{"compound": "charge-compensated La-doped tetragonal Hf0.5Zr0.5O2 (P42/nmc) with La on 6.25% of cation sites and vacancies on 1.56% of O sites", "system": "clamped to the polar phase's (111) plane at +3% biaxial strain, in its own lowest orientation, one quasi-random Hf15Zr15La2O63 cell", "method": "PBEsol", "remark": "the same calculation in r2SCAN+rVV10 missed its lab check; the tetragonal cell is distorted, and is tetragonal only on average", "one third of the trace of the static dielectric tensor at fixed strain": 34.6, "strain-clamped static relative permittivity normal to the film, c axis at about 55° to the normal": 33.0, "smallest principal component of the clamped static dielectric tensor": 25.5, "intermediate principal value of the clamped static dielectric tensor": 34.8, "maximum principal value of the clamped static dielectric tensor (constant strain)": 43.5}
{"compound": "Si-substituted Pca2₁ HfO2, 6.25% of cation sites", "system": "(111) film at +1% biaxial strain, one quasi-random Hf30Si2O64 cell", "method": "PBEsol", "remark": "not checked against measurements", "one third of the trace of the static dielectric tensor at fixed strain": 26.4, "κ along the surface normal of the film (static, fixed strain)": 26.8, "mean electronic dielectric constant": 5.03, "static dielectric constant along the long a axis at fixed strain": 20.3, "κ along b (static, fixed strain)": 30.2, "polar-axis (c) static dielectric constant, strain-clamped": 28.8}
{"compound": "charge-compensated Sr-doped tetragonal Hf0.5Zr0.5O2 (P42/nmc) with Sr on 3.12% of cation sites and vacancies on 1.56% of O sites", "system": "clamped to the polar phase's (111) plane at +2% biaxial strain, in its own lowest orientation, one quasi-random Zr16Hf15SrO63 cell", "method": "LDA", "remark": "the same calculation in r2SCAN+rVV10 missed its lab check; the tetragonal cell is distorted, and is tetragonal only on average", "one third of the trace of the static dielectric tensor at fixed strain": 38.7, "strain-clamped static relative permittivity normal to the film, c axis at about 55° to the normal": 28.8, "smallest principal component of the clamped static dielectric tensor": 22.2, "intermediate principal value of the clamped static dielectric tensor": 35.5, "maximum principal value of the clamped static dielectric tensor (constant strain)": 58.3}
{"compound": "(Y, Nb) co-doped BaTiO3 perovskite (1 Y and 1 Nb on Ti sites per 8 f.u.)", "system": "lowest arrangement found, stress-free, space group Cm, pseudocubic axes a ≤ b ≤ c, single domain at 0 K and fixed strain", "method": "LDA", "remark": "the same calculation in r2SCAN+rVV10 missed its lab check; the cell is polar, so this may be a frozen ferroelectric's response", "avg. static dielectric constant κ": 55.1, "static dielectric constant along a": 67.8, "static dielectric tensor component ε_bb": 67.8, "static ε_r along c": 29.7}
{"compound": "charge-compensated Y-doped tetragonal Hf0.5Zr0.5O2 (P42/nmc) with Y on 6.25% of cation sites and vacancies on 1.56% of O sites", "system": "clamped to the polar phase's (001) plane at +2% biaxial strain, in its own lowest orientation, one quasi-random Hf15Zr15Y2O63 cell", "method": "r²SCAN", "remark": "the same calculation in r2SCAN+rVV10 missed its lab check; the tetragonal cell is distorted, and is tetragonal only on average", "one third of the trace of the static dielectric tensor at fixed strain": 18.0, "clamped out-of-plane static dielectric constant with the c axis lying in the film plane": 19.8, "smallest principal component of the clamped static dielectric tensor": 14.1, "intermediate principal value of the clamped static dielectric tensor": 19.3, "maximum principal value of the clamped static dielectric tensor (constant strain)": 20.5}
{"compound": "perovskite CaTiO3", "system": "(001) film at 0% biaxial strain, space group Pnma, pseudocubic axes a ≤ b, single domain at 0 K and fixed strain", "method": "r2SCAN+rVV10 with PBEsol's Born charges and ε∞", "remark": "this method missed its lab check; functionals disagree over twofold along one direction; r2SCAN+rVV10 overestimates undoped CaTiO3's permittivity", "avg. static dielectric constant κ": 441, "out-of-plane static κ": 510, "static dielectric constant along a": 382, "static dielectric tensor component ε_bb": 431, "static ε_r along c": 510}
{"compound": "tetragonal (P42/nmc) HfO2 with La on 12.5% of the cation sites, Ge on 6.25% of the cation sites and compensating vacancies on 3.12% of the O sites", "system": "stress-free, one quasi-random Hf26La4Ge2O62 cell", "method": "PBEsol", "remark": "the same calculation in r2SCAN+rVV10 missed its lab check; the tetragonal cell is distorted, and is tetragonal only on average", "one third of the trace of the static dielectric tensor at fixed strain": 28.8, "smallest principal component of the clamped static dielectric tensor": 24.1, "intermediate principal value of the clamped static dielectric tensor": 27.1, "maximum principal value of the clamped static dielectric tensor (constant strain)": 35.2}
{"compound": "Sr2TiO4:Pb (Ruddlesden-Popper structure, 1 Pb in place of Sr per 4 f.u.)", "system": "stress-free, space group Cm, the ideal Ruddlesden-Popper cell's axes a ≤ b, single domain at 0 K and fixed strain", "method": "LDA", "remark": "the same calculation in r2SCAN+rVV10 missed its lab check; the cell is polar, so this may be a frozen ferroelectric's response", "avg. static dielectric constant κ": 56.3, "static dielectric constant along a": 79.0, "static dielectric tensor component ε_bb": 67.9, "static ε_r along c": 21.8}
{"compound": "tetragonal (P42/nmc) Hf0.5Zr0.5O2 co-doped with 6.25 at.% Ca and 6.25 at.% W (cation basis)", "system": "stress-free, one quasi-random Hf14Zr14Ca2W2O64 cell", "method": "r2SCAN+rVV10", "remark": "this method missed its lab check; the tetragonal cell is distorted, and is tetragonal only on average", "one third of the trace of the static dielectric tensor at fixed strain": 39.5, "smallest principal component of the clamped static dielectric tensor": 21.4, "intermediate principal value of the clamped static dielectric tensor": 42.4, "maximum principal value of the clamped static dielectric tensor (constant strain)": 54.7}
{"compound": "rutile polymorph of TiO2", "system": "(100) film strained 25% of the way to the lattice of IrO2, space group P42/mnm, the ideal rutile cell's axes, single domain at 0 K and fixed strain", "method": "r2SCAN+rVV10 with PBEsol's Born charges and ε∞", "remark": "this method missed its lab check; functionals disagree on whether it's polar; its symmetry isn't settled; undoped rutile TiO2 comes out much too soft", "avg. static dielectric constant κ": 6960, "out-of-plane static κ": 475, "static dielectric constant along a": 475, "static dielectric tensor component ε_bb": 473, "static ε_r along c": 19940}
{"compound": "HfO2:Mg (3.12 cat%) in the monoclinic P21/c phase with compensating V_O on 1.56% of sites", "system": "clamped to the polar phase's (111) plane at +2% biaxial strain, in its own lowest orientation, one quasi-random Hf31MgO63 cell", "method": "PBEsol", "remark": "not checked against measurements", "one third of the trace of the static dielectric tensor at fixed strain": 19.0, "out-of-plane static permittivity at fixed strain, long axis about 55° and twofold axis about 55° from the film normal, with the normal inside the obtuse monoclinic angle": 20.0, "mean electronic dielectric constant": 5.03, "smallest principal component of the clamped static dielectric tensor": 15.8, "intermediate principal value of the clamped static dielectric tensor": 20.3, "maximum principal value of the clamped static dielectric tensor (constant strain)": 20.8}
{"compound": "Hf0.5Zr0.5O2:Sc (12.5 cat%) in the monoclinic P21/c phase with compensating V_O on 3.12% of sites", "system": "stress-free, one quasi-random Hf14Zr14Sc4O62 cell", "method": "LDA", "one third of the trace of the static dielectric tensor at fixed strain": 17.8, "smallest principal component of the clamped static dielectric tensor": 15.2, "intermediate principal value of the clamped static dielectric tensor": 18.6, "maximum principal value of the clamped static dielectric tensor (constant strain)": 19.5}
{"compound": "polar orthorhombic (Pca21) ZrO2 with S on 6.25% of the anion sites", "system": "stress-free, Zr32O60S4 cell", "method": "LDA", "one third of the trace of the static dielectric tensor at fixed strain": 28.0, "static dielectric constant along the long a axis at fixed strain": 23.3, "κ along b (static, fixed strain)": 27.9, "polar-axis (c) static dielectric constant, strain-clamped": 32.9}
{"compound": "In- and Ta-codoped o-ZrO2 (Pca2₁), In at 12.5% and Ta at 12.5% of the cation sublattice", "system": "stress-free, one quasi-random Zr24In4Ta4O64 cell", "method": "r²SCAN", "one third of the trace of the static dielectric tensor at fixed strain": 26.3, "static dielectric constant along the long a axis at fixed strain": 21.9, "κ along b (static, fixed strain)": 28.7, "polar-axis (c) static dielectric constant, strain-clamped": 28.2}
{"compound": "charge-compensated Cd-doped tetragonal Hf0.5Zr0.5O2 (P42/nmc) with Cd on 9.38% of cation sites and vacancies on 4.69% of O sites", "system": "stress-free, one quasi-random Zr15Hf14Cd3O61 cell", "method": "r²SCAN", "remark": "the same calculation in r2SCAN+rVV10 missed its lab check; the tetragonal cell is distorted, and is tetragonal only on average; the cell is held, and may deform if free", "one third of the trace of the static dielectric tensor at fixed strain": 35.9, "smallest principal component of the clamped static dielectric tensor": 25.3, "intermediate principal value of the clamped static dielectric tensor": 33.2, "maximum principal value of the clamped static dielectric tensor (constant strain)": 49.1}
{"compound": "monoclinic Hf0.5Zr0.5O2 of space group P21/c doped with Al (3.12% of cation sites) and Y (3.12% of cation sites), compensated by vacancies on 1.56% of O sites", "system": "stress-free, one quasi-random Hf15Zr15AlYO63 cell", "method": "r2SCAN+rVV10", "one third of the trace of the static dielectric tensor at fixed strain": 18.4, "smallest principal component of the clamped static dielectric tensor": 15.6, "intermediate principal value of the clamped static dielectric tensor": 19.3, "maximum principal value of the clamped static dielectric tensor (constant strain)": 20.2}